| compound | symmetry | system | theory | result |
|---|---|---|---|---|
| monoclinic Y6Sn2SbTe3 | C2/m | 121Sb Mössbauer spectrum | r2SCAN+rVV10 | Sb isomer shift relative to InSb 1.63 mm/s; Sb Mössbauer quadrupole coupling constant e²qQ -0.85 mm/s; zz component of the Sb electric-field-gradient tensor in its principal axis system 1.94 ×10²¹ V/m²; asymmetry parameter of the electric field gradient at Sb 0.52 |
| monoclinic Pd6Au2In | C2/m | - | DFT-r2SCAN | color coordinate L* 83; redness (a*) 0.00; CIELAB yellow-blue coordinate b* 5; chroma (C*ab) 5 |
| triclinic CoMoO3(SeO3)·H2O | P-1 | - | r2SCAN+U | conduction-band effective mass 13° off the bc-plane normal 8.4 m_0; conduction-band effective mass at 12° to the b direction 18 m_0 |
| orthorhombic La3TeO7 | Cmcm | - | DFT-r2SCAN | density of electronic states at εF 0.11 per eV per atom |